Computed values

With LDA, we obtain for Ni3In in P63/mmc (at 12 GPa) a net spin moment of 0.07 μB/atom.
With rMS-RPBEl, we obtain for Fe in Fm-3m (+0.5% uniaxial strain along [111]) (remark: doubtful) a net spin moment of 2.67 μB/atom. Experimentally, unstrained Fe (Im-3m) has a saturation moment per atom of 2.219 μB (0 K).
Calculations on U₂NiZnSn₂ in P6̄m2 with HSE06 yield a net spin moment of 1.07 μB/atom.
Calculations on Na2MnSiSe4 in P-4 with HSE12 yield a net spin moment of 0.00 μB/atom.